DFT results

Crystal; Space group; Case; Method; Result; lab value
stannite Cu2ZnSiTe4; -; sodium atom occupying a copper lattice site, sublattice concentration 1/10; HISS; "theoretical widest gap near the Fermi level 1.551 eV; theoretical gap between filled and empty levels 1.551 eV"; undoped Cu2ZnSiTe4 (stannite, I-42m): band gap = 1.47 eV (300 K, direct)
O1-nickel dioxide; P-3m1, trigonal; zinc atom occupying a nickel lattice site, x_Zn = 11.1%; HSE06+D3(BJ); "theoretical widest gap near the Fermi level 1.012 eV; theoretical gap between filled and empty levels 0.995 eV; net spin moment of the cell 2 μB; largest spin moment on one atom 0.327 μB"; -